Computed values

Q: What does HSE06 give for the Sn-O pair (Sn_Si–O_i) in alpha-quartz O2Si (charge +2, spin 1, about C1 symmetry, nucleus: O with 1 O at 1.22 Å, part of the defect and with the most spin)?
A: The local p-channel spin population (PAW-sphere projection) is 1.004 electrons.

Q: What does HSE06 give for a Cr-on-Hf substitution in monoclinic HfO2 (charge +2, spin 1, about C1 symmetry, nucleus: O with 3 Hf at 2.15 to 2.20 Å and 1 O at 2.38 Å, 2.96 Å from the atom with the most spin) (remark: a lower, rearranged state exists)?
A: The local p-channel spin population (PAW-sphere projection) is 0.650 electrons.